Formula & System & Method & Remark & ΔE$_{seg}$ (bulk Ru substitutional reference, negative = exothermic segregation) [eV] \\
\hline
Zr solute at the (11$\bar{2}$1)[1$\bar{1}$00] symmetrical tilt grain boundary in hcp Ru & solute at the Ru site with the most free volume, 1 atom per 0.84 nm² & r2SCAN & this method missed its lab check & -0.54 \\